First-principles data

According to hybrid DFT (HSE06), Se on O's site in monoclinic ZrO2 (P21/c) (on the O site with 3 Zr neighbours at a mean 2.09 Å, net spin 0 μB at charge 0 and 1 μB at charge -1) (remark: such energies were too low in their lab check) has a vertical electron photoionization energy of the defect in charge state -1 of 1.07 eV.

According to DD-r2SCAN, the point defect Sb(Y) in C-type yttrium(III) oxide (on the Y site with 6 O neighbours at a mean 2.28 Å, net spin 0 μB at charge 0 and 1 μB at charge -1, in a metastable form at charge 0) (remark: one charge is never the lowest (negative U); such values missed their lab check) has a vertical electron photoionization energy of the defect in charge state -1 of 3.63 eV.

According to DD-r2SCAN, the (As(Si) + Sb(Si)) complex in elemental silicon-I (net spin 1 μB at charge +1 and 0 μB at charge 0) (remark: it has rearranged away from the named sites; the pair isn't bound at some charges; such values missed their lab check) has a vertical electron photoionization energy of the defect in charge state 0 of 0.98 eV and a vertical transition energy for radiative hole capture, initial charge state 0 of 0.17 eV.

At the HISS level, the (N(O) + N(O)) complex in monoclinic hafnium dioxide (P2₁/c) (on the O site with 4 Hf neighbours at a mean 2.20 Å and the O site with 4 Hf neighbours at a mean 2.20 Å, net spin 0 μB at charge 0 and 1 μB at charge -1, in a metastable form at charge 0) (remark: one charge is never the lowest (negative U); a lower electronic state was found; such values missed their lab check) shows a vertical electron photoionization energy of the defect in charge state -1 of 5.86 eV.

At the hybrid DFT (HSE06) level, the point defect K(Ga) in monoclinic gallia (on the Ga site with 4 O neighbours at a mean 1.84 Å, net spin 4 μB at charge +2 and 3 μB at charge +1, in a metastable form at charge +1) (remark: the same atoms are lower as another defect; the spin is unsure; the host also self-traps holes; such energies were too low in their lab check) shows a Franck-Condon photoionization energy for hole release from charge +2 of 1.56 eV.

According to DD-r2SCAN, Be on Si's site next to Cl on C's site in 4H-SiC (P63mc) (on the hexagonal site of C and the quasi-cubic site of Si, net spin 1 μB at charge 0 and 0 μB at charge -1) (remark: depends on the cell's size; such values missed their lab check) has a vertical electron photoionization energy of the defect in charge state -1 of 1.06 eV, a vertical transition energy for radiative hole capture, initial charge state -1 of 2.44 eV and a Franck-Condon photoionization energy for hole release from charge 0 of 3.48 eV.

According to HISS, Cr on Ti's site in rutile TiO2 (P42/mnm) (net spin 1 μB at charge +1 and 2 μB at charge 0) (remark: depends on the cell's size; the host also self-traps holes; such values missed their lab check) has a Franck-Condon photoionization energy for hole release from charge +1 of 2.01 eV.